Calculated properties

According to DFT (PBEsol), a sheet of Hf₂ZrSe₃Te₃ [Cm] (2 layers thick) has a density of states within about 0.2 eV of the Fermi level of 0.204 states/eV per atom.
At the DFT-LDA level, the (100) surface of Z-phase NbCrN (6.0-Å-thick slab) shows a density of states within about 0.2 eV of the Fermi level of 0.832 states/eV per atom.
According to DFT-LDA, the (010) surface of Ti₂CoCu [P2₁/m] (6.0-Å-thick slab) has a density of states within about 0.2 eV of the Fermi level of 0.861 states/eV per atom.
According to DFT (PBEsol), a (001) film of NiSi (~9 Å thick) has a density of states within about 0.2 eV of the Fermi level of 0.311 states/eV per atom.
At the DFT (PBE) level, the (110) surface of Co [Fm-3m] (7.5 Å film) shows a density of states within about 0.2 eV of the Fermi level of 1.131 states/eV per atom, a spin polarisation near the Fermi level of -73.96 % and a largest spin moment on one atom of 1.835 μB.
According to DFT-LDA, the (100) surface of MoP₂ [C2/m] (11.2-Å-thick slab) has a density of states within about 0.2 eV of the Fermi level of 0.384 states/eV per atom.
According to DFT (PBEsol), the (11-20) surface of AgAl [P-6m2] (7.4-Å-thick slab) (remark: doubtful) has a density of states within about 0.2 eV of the Fermi level of 0.318 states/eV per atom.
According to RPBE, the (110) surface of Cu₄Zn [I4/m] (8.2-Å-thick slab) has a density of states within about 0.2 eV of the Fermi level of 0.322 states/eV per atom.